DFT results

| Compound | Space group | Case | Functional | Result |
|---|---|---|---|---|
| MnFeCo3Ni3 | #115 | - | DFT (PBEsol) | unit cell dimension a 3.510 angstrom; c-axis length 6.883 angstrom; crystal density 9.077 g/cc; average nearest-neighbor distance 2.445 angstrom; distance from iron to the closest atom in its first coordination shell 2.431 angstrom; largest Fe–ligand distance in the first coordination shell 2.482 angstrom |
| Ti4Co7Ge3Si3 | #160 | at 2 GPa | r2SCAN meta-GGA | calculated E_gap 0.00 eV |
| GeSe | - | sheet, +3% biaxial strain in its plane | DFT-LDA | lowest Γ-point phonon frequency excluding acoustic modes (imaginary reported as negative) 70.97 cm^-1 |
| TaW3 | #225 | - | PW91 | electronic DOS g(E_F) 0.430 states/eV per atom; mean carrier speed at the Fermi energy 7.150 10⁵ m/s |
| Li2TaNbO6 | #148 | under biaxial strain of -1% in the (0001) plane | PET-MAD-S 1.6 (machine-learned potential) | E(ε) − E(0) 1.588 meV per atom; avg. in-plane stress (+ = tension) -2.401 GPa |
| In2NiSn | Fm-3m | - | r2SCAN meta-GGA | V/N 21.3 Å³/atom |
| RuPbGeTaO6 | F-43m | - | DFT (PBE) | near-Fermi-level density of states (DOS, window half-width ≈ 0.2 eV) 0.331 states/eV per atom; spin polarization near the Fermi level -67.55 %; maximum spin magnetic moment on a single atom 0.775 μB |
| Sn2Ge2SSe3 | #166 | - | DFT (PBE) | ΔH_f -0.32 eV per atom |